formula, space group, theory, cell volume per atom [Å³ per atom]
IrCo, P-3m1, GGA-PBEsol, 12.5